Simulation summary

| Formula | Space group | System | Functional | Result |
|---|---|---|---|---|
| YScAgCu | - | thin film exposing the (110) face, film thickness ~10 Å | HSE06 | average DOS within approximately ±0.2 eV of the Fermi level 0.676 states/eV per atom |
| Ti4Fe | #87 | (100)-oriented surface, 3.5-Å-thick slab | PBEsol | average DOS within approximately ±0.2 eV of the Fermi level 1.236 states/eV per atom |
| CoTeBr | #59 | two-dimensional (2D) nanosheet, 1L | rVV10 | average DOS within approximately ±0.2 eV of the Fermi level 0.413 states/eV per atom; spin polarisation near the Fermi level -3.51 %; maximum site-projected spin moment 0.167 μB |
| ZrMnPt2 | - | (100) film, about 8 Å thick | r²SCAN | average DOS within approximately ±0.2 eV of the Fermi level 0.540 states/eV per atom; spin polarisation near the Fermi level -22.77 %; maximum site-projected spin moment 4.390 μB |